freestanding (101)-oriented HfO2 thin film 8 cation layers thick, cut from the ferroelectric orthorhombic Pca2_1 phase, polar axis ∥ c, 1 (O → 2 Cl)/36 Å² on each face, +/− faces defined by as-cut P | one-shot HSE06 on r2SCAN+rVV10 orbitals and geometries (remark: not checked against measurements; the film left that phase as it relaxed, and what it became depends on the search) | slab excess energy over the bulk crystal and isolated HCl and H2O at 0 K, divided by the combined area of both faces 0.558 J m⁻² | relative energy (references: monoclinic P21/c bulk, free HCl and free H2O, 0 K) 230.4 meV per cation | total-energy change per oxygen atom of the bare film replaced by 2 Cl, with uptake of HCl and release of H2O (exothermic if negative) -3.119 eV